Calculated properties

Within RPBE, Cu diffusion along the (11-22)[1-100] symmetric tilt grain boundary in hcp Ru (remark: the same calculation in r2SCAN missed its lab check) is found to have a migration barrier of the Cu_Ru–V_Ru complex in the [1-100] direction of 1.77 eV and a migration barrier of the Cu_Ru–V_Ru complex in the [11-2-3] direction of 1.23 eV.